## YTaIr in No. 74
r²SCAN results
bulk modulus: 169 GPa